Compound & Symmetry & Theory & Number of 4p electrons per rubidium atom in filled states & Mean energy of the filled rubidium 4p states measured from the valence band edge [eV] & Number of 5d electrons per promethium atom in filled states & Number of 5s electrons per tellurium atom in filled states & Mean energy of the filled tellurium 5s states measured from the valence band edge [eV] & Number of 5p electrons per tellurium atom in filled states \\
\hline
RbPmTe2 & R-3m & r2SCAN+rVV10 & 6.0 & -11.04 & 1.8 & 1.7 & -9.91 & 4.8 \\